DFT results

formula & space group & system & theory & remark & theoretical band gap [eV] \\
\hline
AgYSrSe3 & No. 63 & - & HSE06 & - & 2.24 \\
CO2 & Pbcn & -2.25% biaxial strain in the (100) plane & HSE06+D3 & - & 8.37 \\
Hf6TaZr & No. 38 & - & PBEsol & - & 0.00 \\
PbGeAs2O8 & No. 12 & on the lattice of BaGeAs2O8 & r2SCAN & - & 3.61 \\
D019 WIr3 & P63/mmc & +0.8% biaxial strain in the (11-20) plane & MS2 & - & 0.00 \\
C11H20N2O3 & No. 1 & - & optPBE-vdW & - & 4.71 \\
OsV5Si2 & No. 115 & - & LDA & - & 0.00 \\
ZnCo & No. 59 & on the lattice of PdZn & PBEsol+DMFT & - & 0.00 \\
Zn2Ag3Cu3Ba8 & No. 1 & - & HSE06 & - & 0.00 \\
Al2In6O & No. 225 & - & PBEsol+SOC & - & 0.00 \\
RhBaSO6 & No. 149 & +1.5% shear strain between [0001] and [11-20] & PBEsol & doubtful: the cells may differ in a second way, such as a distortion that only some of them made, so their differences needn't come from the stated change & 0.00 \\
GaAu2Te3 & No. 9 & - & WC & - & 0.00 \\